Simulation summary

The (010) face of SrAuSbSe$_{3}$ (P2$_{1}$/m) (6.0 Å slab) was studied in HISS, where its electron affinity equals 3.83 eV.